First-principles data

We ran GGA-PBEsol on LaY2Rh3C6 (C2, monoclinic) (remark: doubtful: it relaxed to a cell whose proportions differ from the given one's by over 8%) and found that its average volume per atom is 13.5 Å3/atom. We ran r²SCAN on TlNbO3 (P4mm) and found that its average volume per atom is 16.0 Å3/atom. We ran r²SCAN on CuNiCo4 (F-43m) and found that its formation energy per atom is 0.23 eV/atom. When VNb3CN3 (P3m1) is calculated with r²SCAN, the formation energy per atom is -1.05 eV/atom. When CaInAuAl (Cmc2_1, orthorhombic) is calculated with optB88-vdW (remark: doubtful: it includes the strain energy of another functional's geometry), the formation energy per atom is -0.60 eV/atom. We ran r²SCAN on WMo5N3 (P3m1, trigonal) and found that its formation energy per atom is -0.28 eV/atom. We ran PET-OMat-S (machine-learned potential) on PbSi2CGe2 (P3m1, trigonal) ((11-20) in-plane biaxial strain of +2%) (remark: without LO-TO splitting) and found that its highest phonon wavenumber at q = 0 (without LO–TO splitting) is 680 cm⁻¹. When Ca4TeO3 (Pm-3m, cubic) is calculated with GGA-PBEsol, the bulk modulus is 68 GPa. When Ga5N4P (Imm2, orthorhombic) is calculated with PET-OMAD-S (machine-learned potential), the arithmetic mean of the Voigt and Reuss shear moduli is 81.40 GPa, the Hill-averaged Young's modulus is 206.4 GPa, the isotropic Poisson ratio (VRH) is 0.268, the hardness (Vickers, empirical estimate) is 12.29 GPa, the longitudinal sound velocity vl (polycrystalline) is 6.736 km s⁻¹ and the polycrystalline transverse sound velocity is 3.791 km s⁻¹. When Y3Pd2Ga (P4/mmm, tetragonal) is calculated with GGA-PBEsol, the formation energy per atom is -0.79 eV/atom. When PbGe3 (I-42d, tetragonal) (fixed SnGe3 cell) is calculated with PET-OMAD-S (machine-learned potential) (remark: without LO-TO splitting), the highest phonon wavenumber at q = 0 (without LO–TO splitting) is 278 cm⁻¹. When Ni3Pd (Pm-3m, cubic) (fixed Ni3Fe cell) is calculated with EAM (force field), the lowest optical phonon frequency at Γ (imaginary shown as negative) is 187.7 cm⁻¹. When LiInRuH6 (P312) is calculated with r²SCAN+D3(BJ)-ATM (remark: without LO-TO splitting), the highest phonon wavenumber at q = 0 (without LO–TO splitting) is 1942 cm⁻¹. When GaPSe4 (P-42c, tetragonal) (under 1 GPa) is calculated with HSE06+D3, the unit-cell parameter a is 6.043 Å, the lattice parameter c is 8.827 Å, the calculated density is 4.292 g/cm3, the avg. NN distance rNN is 2.247 Å, the shortest Se nearest-neighbour distance is 2.217 Å and the distance from Se to its farthest first-shell neighbor is 2.400 Å. We ran PET-MAD-S 1.6+D3(BJ) (machine-learned potential) on W4S6TeSe (Cm, monoclinic) and found that its bulk modulus is 54 GPa. We ran GGA-PBEsol on NaN3 (R-3m, rhombohedral) and found that its low-frequency dielectric constant is 5.0. Experiment gives NaN3 (R-3m) a static permittivity of 6.4. When Cu5Si (R32) is calculated with r²SCAN, the density of electronic states g(E) within roughly 0.2 eV on either side of the Fermi level is 0.273 states/eV per atom, the orientationally averaged unscreened plasma frequency is 6.661 eV, the Drude plasma frequency for light polarized in the basal plane is 6.643 eV, the ħω_p,c is 6.698 eV, the directionally averaged resistivity–mean free path product is 9.687 10⁻¹⁶ Ω m² and the basal-plane ρλ is 9.293 10⁻¹⁶ Ω m². We ran GGA-PBEsol on BaSiF6 (R-3m, rhombohedral) ([0001] axis strained uniaxially by +1%) and found that its theoretical bandgap is 7.62 eV. We ran WC on SrMgZn2 (Amm2, orthorhombic) and found that its average volume per atom is 23.5 Å3/atom. When Al5N3PAs (Imm2) is calculated with HSE, the theoretical lowest direct band-gap energy E_dir is 0.962 eV. We ran GGA-PBEsol on Ge3Si3C2 (Pmm2, orthorhombic) (under 6 GPa) and found that its density of electronic states g(E) within roughly 0.2 eV on either side of the Fermi level is 0.087 states/eV per atom. We ran HSE on ScMnCo4 (F-43m, cubic) and found that its density of electronic states g(E) within roughly 0.2 eV on either side of the Fermi level is 0.355 states/eV per atom, its spin polarization near the Fermi level is -3.68 % and its highest spin magnetic moment among all atomic sites is 4.144 μB. We ran LDA on MgH4O2Cl2 (C2/m, monoclinic) (remark: doubtful: it includes the strain energy of another functional's geometry) and found that its formation energy per atom is -1.60 eV/atom. Measurements on it find a formation enthalpy of -1279.1 kJ/mol (298 K). We ran HSE on MgCd2ZnTe4 (Amm2, orthorhombic) and found that its theoretical lowest direct band-gap energy E_dir is 1.901 eV. When La4Cd3Ga (R-3m, rhombohedral) is calculated with r²SCAN+SOC, the density of electronic states g(E) within roughly 0.2 eV on either side of the Fermi level is 1.228 states/eV per atom. We ran MACE-MPA-0 (machine-learned potential) on SnGeSi6 (Cm, monoclinic) and found that its formation energy per atom is 0.06 eV/atom. We ran r²SCAN+D4 on Cs2BaCl4 (I4/mmm) (remark: without LO-TO splitting) and found that its highest phonon wavenumber at q = 0 (without LO–TO splitting) is 236 cm⁻¹. When RbNaAuBi (Ama2, orthorhombic) is calculated with r²SCAN, the average volume per atom is 34.0 Å3/atom. When Sn2PtS4Se2 (P3m1, trigonal) is calculated with rVV10, the formation energy per atom is -0.42 eV/atom. When Sc6As2PSe3 (C2/m, monoclinic) ([100] axis strained uniaxially by +1.2%) is calculated with LDA, the density of electronic states g(E) within roughly 0.4 eV on either side of the Fermi level is 0.381 states/eV per atom, the energy relative to the unstrained structure is 1.296 meV/atom and the uniaxial normal stress (compression negative) is 1.880 GPa. When Pb5Se4Te (C2/m) is calculated with PET-OMAD-S (machine-learned potential), the average volume per atom is 29.4 Å3/atom. When Sc3MoSn2N2 (P3m1, trigonal) is calculated with GGA-PBEsol, the average volume per atom is 15.8 Å3/atom.